First-principles data

With ωB97M-V//r2SCAN+rVV10 with a CCSD(T) cluster correction, we obtain for the reaction O-H* + SiH2(NHtBu)2 → O-SiH2(NHtBu)* + tBuNH2 (first ligand exchange) on amorphous SiO<sub>2</sub> with a surface OH concentration of 4.1 per nm² (cell cross-section 1.45 nm² parallel to the surface) (remark: not checked against measurements; one patch of a glass that a learned potential made) an energy of adsorption before reaction, with negative values for bound states of -1.27 eV, an E<sub>rxn</sub> (separated products vs. separated reactants) of -0.93 eV, a reaction energy excluding product desorption (separated reactants to adsorbed products) of -1.51 eV and a desorption energy of the gaseous product of 0.58 eV.
With rev-vdW-DF2//r2SCAN+rVV10, we obtain for the reaction SiHCl3(g) → SiHCl2* + Cl* (dissociative adsorption) at the two atoms of one dimer (bare Si and bare Si) on H-covered silicon (001) surface with 2×1 periodicity, apart from the reaction site, containing one Ge atom in the nearest like top-layer site not bonded to the reaction site (cell cross-section 2.36 nm² parallel to the surface) (remark: not checked against measurements) an energy of adsorption before reaction, with negative values for bound states of -0.38 eV and an overall reaction energy, from the separated reactants to the product of -2.27 eV.
With r2SCAN+rVV10, we obtain for the reaction O-H* + MgCp2 → O-Mg(C5H5)* + CpH (first ligand exchange) on (OH + H)/Si(100)-(2×1) at one pair per dimer with all OH along the same edge of the row (calculated in a cell of 1.18 square nanometers) (remark: not checked against measurements; a ligand has slipped in that state) an energy change on reactant adsorption (adsorbed minus separated) of -0.74 eV.
Calculations on the ligand transfer F* + Al(CH3)3 → CH3* + AlF(CH3)2, which hands CH3 to a top Mg atom (originally bonded to 5 F) on MgF<sub>2</sub>(110) (simulation cell with a 1.58 nm² cross-section parallel to the surface) with rev-vdW-DF2//r2SCAN+rVV10 (remark: not checked against measurements) yield an energy of adsorption before the reaction step (negative if bound) of -1.11 eV and a reaction energy at infinite separation of both reactants and products of 1.37 eV.
With HSE06-D3(BJ)//r2SCAN+rVV10 with a ωB97M-V cluster correction, we obtain for the etch step (*Ge)(*GeH)2GeF + HCl(g) → (*Ge)(*GeH)GeClF + *GeH2 (HCl breaking the Ge-Ge chain bond) on slab of Ge(110) whose top-layer atoms are each capped with one H (computational cell spanning 1.36 nm² in the surface plane) (remark: not checked against measurements) an energy change on adsorption of the intact reactant (negative if bound) of -0.31 eV and an energy of the product state with respect to the non-interacting reactants of 0.33 eV.